Crystal	System	Theory	Remark	Result
non-crystalline HfO₂ with 6.7 surface OH groups per square nanometer	reaction O-H* + ZrCp(NMe2)3 → O-Zr(C5H5)(NMe2)2* + HNMe2 (ZrCp(NMe2)3 = (cyclopentadienyl)tris(dimethylamido)zirconium) at a full inhibitor layer of aniline (bound by aniline + OH* → C6H6N* + H2O; 4.2 per nm²), supercell area 1.19 nm², p_gas = 10 Pa	transition-state theory on ωB97M-V//r²SCAN+rVV10	not checked against measurements; a surface atom is drawn up, over an unknown barrier; from a constrained structure, not a true saddle; one patch of a glass that a learned potential made; with estimated vibrations	Arrhenius activation energy referenced to the adsorbed state at 250 °C 2.09 eV; decadic logarithm of the rate coefficient in s⁻¹ for reaction out of the adsorbed state at 250 °C -10.4; log10(k_rev/s⁻¹) at 250 °C 9.7; log10 of the reaction probability per surface collision at 250 °C -22.2
clean tungsten (110) surface	reaction Hf(OiPr)4 → C12H27HfO4* + H* (by C-H scission; Hf(OiPr)4 = tetraisopropoxohafnium) at a full inhibitor layer of butanethiol (bound by BuSH → C4H9S* + ½ H2; 6.1 per nm²), less one molecule per cell,, supercell area 1.48 nm², p_gas = 10 Pa	transition-state theory on r²SCAN+rVV10	not checked against measurements; the reference layer relaxed to a lower form; with estimated vibrations	Arrhenius activation energy referenced to the adsorbed state at 250 °C 1.15 eV; log10 of the pre-exponential factor for the reaction from the adsorbed state in s⁻¹ at 250 °C 9.6; decadic logarithm of the rate coefficient in s⁻¹ for reaction out of the adsorbed state at 250 °C -1.5; log10(k_rev/s⁻¹) at 250 °C 8.3; log10 of the reaction probability per surface collision at 250 °C -15.2
non-crystalline SiO₂ with 4.1 surface OH groups per square nanometer	reaction [C4H10O2Si]H* + Ru(EtCp)2 → [C4H10O2Si]Ru(EtCp)* + EtCpH (Ru(EtCp)2 = bis(ethylcyclopentadienyl)ruthenium) at a full inhibitor layer of butyltrihydroxysilane (bound by Si(nBu)(OH)3 + H* → SiC4H11O2* + H2O; 2.8 per nm²), less one molecule per cell,, supercell area 1.45 nm², p_gas = 10 Pa	transition-state theory on optB88-vdW//r²SCAN+rVV10	not checked against measurements; an unconfirmed saddle; one patch of a glass that a learned potential made; the slab has a lower form; with estimated vibrations	Arrhenius activation energy referenced to the adsorbed state at 250 °C 2.01 eV; log10(k_rev/s⁻¹) at 250 °C 3.9; log10 of the reaction probability per surface collision at 250 °C -14.4
clean copper (111) surface	reaction RuO4 → RuO3* + O* at a full inhibitor layer of butyl(dimethylamino)dimethylsilane (bound by SiMe2(nBu)(NMe2) → SiC8H20N* + ½ H2; 1.3 per nm²), supercell area 1.48 nm², p_gas = 10 Pa	transition-state theory on rev-vdW-DF2//r²SCAN+rVV10	not checked against measurements; with estimated vibrations	Arrhenius activation energy referenced to the adsorbed state at 250 °C 1.18 eV; decadic logarithm of the rate coefficient in s⁻¹ for reaction out of the adsorbed state at 250 °C 1.9; log10(k_rev/s⁻¹) at 250 °C 12.3; log10 of the site-normalized forward reaction rate in s⁻¹ at 250 °C, treating the reaction as irreversible 1.9
TiN (100), bare	reaction [C8H17S]* + MoO2Cl2 → Cl* + [C8H17S]MoO2Cl* at a full inhibitor layer of 1-octanethiol (bound by OctSH → C8H17S* + ½ H2; 5.6 per nm²), less one molecule per cell,, supercell area 1.78 nm², p_gas = 10 Pa	transition-state theory on r²SCAN+rVV10	not checked against measurements; from a constrained structure, not a true saddle; the reference layer relaxed to a lower form; the top may be a constrained point on the way into the layer; the top of the way in, as none of the reaction's own was located; with estimated vibrations	Arrhenius activation energy referenced to the adsorbed state at 400 °C 0.43 eV; log10 of the pre-exponential factor for the reaction from the adsorbed state in s⁻¹ at 400 °C 12.2; decadic logarithm of the rate coefficient in s⁻¹ for reaction out of the adsorbed state at 400 °C 8.9; log10 of the reaction probability per surface collision at 400 °C -5.3